Simulation summary

We ran r2SCAN + T-matrix and Boltzmann transport on interstitial As in 4H-SiC (P63mc) (4H polytype, neutral, 1 unpaired electron, averaged over directions) (remark: this method missed its lab check; leaves out scattering by the defect's spin or reorientation; rough, as it's largely extrapolated to long waves) and found that its κ_lat(300 K) at a defect concentration of 1×10²¹ cm⁻³ is 51.5 W/m·K.

We ran optB88-vdW on rev-vdW-DF2 geometries on an ordered monolayer of the carboxylic acid C9H18O2 (R-COOH → RCOO* + ½ H2, R = octyl) on clean Ti(0001) (areal density 4.49 nm⁻², 1-molecule supercell) (remark: not checked against measurements; r2SCAN+rVV10's magnetism here may be an artefact; noisy by about 0.05 eV) and found that its bare-surface work function Φ0 is 4.58 eV.